Simulation summary

When an O atom (bonded to 2 In and 1 Ga; 2.85 Å from the defect) at an O vacancy with one H 4.0 Å away (charge -1; as H on metal; the missing O was bonded to 4 In; the metals nearest to the vacant site are In at 1.7 Å, In at 1.9 Å, In at 2.0 Å, Zn at 3.7 Å and Ga at 3.8 Å) in amorphous multicomponent oxide with In, Ga and Zn cations in a mole ratio of 4:1:1 is calculated with DFT-r2SCAN (remark: such values missed their lab check; a learned potential made the glass; metals trap two of the electrons, and in HSE06 such forms are almost never as stable as charge +1), the quadrupole coupling C_Q of ¹⁷O is 5.74 MHz and the field-gradient asymmetry η is 0.22.
When an O atom (bonded to 3 Ga; 3.48 Å from the defect) at an O vacancy holding one H (charge +1; as H on metal; the missing O was bonded to 3 Ga; nearest metals Ga at 1.8 Å, Ga at 2.1 Å, Ga at 2.9 Å, Ga at 3.1 Å and Ga at 3.7 Å) in amorphous GaZnO_x (Ga/Zn = 5/1) is calculated with HSE06 on r²SCAN geometries (remark: such values missed their lab check; a learned potential made the glass; includes a lasting rearrangement of the glass), the quadrupole coupling C_Q of ¹⁷O is 5.40 MHz.
When an O atom (bonded to 1 Ga and 3 Zn; 3.16 Å from the defect) at an O vacancy with one H 2.4 Å away (charge -1; as H on metal; the missing O was bonded to 4 Zn; the metals nearest to the vacant site are Zn at 1.6 Å, Zn at 1.6 Å, Zn at 1.8 Å, Zn at 2.3 Å and Zn at 3.2 Å) in amorphous GaZnO_x (Ga/Zn = 1/5) is calculated with HSE06 on r²SCAN geometries (remark: such values missed their lab check; a learned potential made the glass; the structure isn't a minimum in HSE06; it may ionize in a larger cell; metals trap two of the electrons, and in HSE06 such forms are almost never as stable as charge +1), the quadrupole coupling C_Q of ¹⁷O is 3.49 MHz.
We ran r²SCAN with semicore states on an O atom (bonded to 1 In, 1 Ga and 1 Zn at 1.83 to 2.00 Å) in amorphous multicomponent oxide with In, Ga and Zn cations in a mole ratio of 1:4:1 (melt-quench model no. 7, without defects) (remark: such values missed their lab check; a learned potential made the glass) and found that its quadrupole coupling C_Q of ¹⁷O is 5.74 MHz.